{"compound": "(2×1)-reconstructed Si(100) surface with one H per dimer atom, of which 6.8 per nm² are then replaced with F", "system": "recoil ejection of F from the surface, single trajectory, topmost F bonded to 1 surface Si atom and given 6.914 eV of kinetic energy along the outward normal, 1.18 nm² supercell, T = 0 K", "method": "r2SCAN molecular dynamics", "atomic-sphere magnetic moment of the F at t = 6.73 fs [μB]": 0.00, "atomic-sphere magnetic moment of the F at t = 14.88 fs [μB]": 0.00, "atomic-sphere magnetic moment of the F at t = 25.39 fs [μB]": 0.36, "atomic-sphere magnetic moment of the F at t = 36.53 fs [μB]": 0.52, "atomic-sphere magnetic moment of the F at t = 53.04 fs [μB]": 0.58, "atomic-sphere magnetic moment of the F at t = 72.19 fs [μB]": 0.61}